Simulation summary

Crystal  Case  Theory  Remark  ⁷¹Ga C_Q [MHz]
low-density amorphous InGaZnO₄ (5.53 g/cm³)  Ga atom (bonded to 4 O; 3.90 Å from the defect) at an O vacancy (charge +2; the missing O was bonded to 2 Ga and 2 Zn; nearest metals Zn at 2.1 Å, Ga at 2.3 Å, Ga at 2.4 Å, Zn at 2.4 Å and Ga at 2.9 Å)  LAK on r2SCAN geometries  such values missed their lab check; a learned potential made the glass  -7.8